First-principles data

Compound & System & Functional & Length of the new Ga-As bond in the product [Å] & Length of the new C-Ga bond in the product [Å] \\
\hline
clean GaAs(111)A-2×2 & reaction Ga(C2H5)3(g) → Ga(C2H5)2* + C2H5* (dissociative adsorption; Ga(C2H5)2 goes to the As atom and C2H5 to the Ga atom) at two bonded surface atoms (bare Ga and bare As), 1.66 nm² cell & r2SCAN+rVV10 & 2.51 & 1.99 \\